First-principles data

- orthorhombic Fe$_{3}$MnB$_{2}$ in Fmm2, #42: r2SCAN+rVV10 average DOS within approximately ±0.4 eV of the Fermi level 0.523 states/eV per atom, spin polarization near the Fermi level -18.95 %, maximum atom-resolved spin moment 2.692 μB
- orthorhombic BaCa$_{3}$BiTe$_{2}$Br in Immm, #71: PBEsol (remark: doubtful) electron effective mass 0.35 mₑ